{"compound": "NbW5Mo2", "space_group": "I4/mmm", "method": "HSE06", "near-Fermi-level density of states (DOS, window half-width ≈ 0.4 eV) [states/eV per atom]": 0.342}
{"compound": "Ti3Si2", "space_group": "P4/mbm", "system": "neutral N interstitial, 30-atom cell", "method": "r²SCAN+D3(BJ)-ATM", "near-Fermi-level density of states (DOS, window half-width ≈ 0.4 eV) [states/eV per atom]": 0.575}